## Mg₂AgZnHg₂ in C2/m
DFT (PBEsol) results
remark: doubtful: the cell and its end members may not have kept one structure
enthalpy of mixing ΔH_mix from the R3̄m end members Mg₂AgZn₃ and Mg₂AgHg₃: -12.40 meV atom⁻¹